Task: estimate the GGA-PBEsol result for Mn2CoPdNi2 in P4/mmm (at a pressure of 4 GPa).
Answer: V/N 11.9 Å^3/atom

Q: What does r²SCAN give for HfAg5 in P4/mmm (remark: doubtful)?
A: The extinction coefficient at 589 nm is 3.976.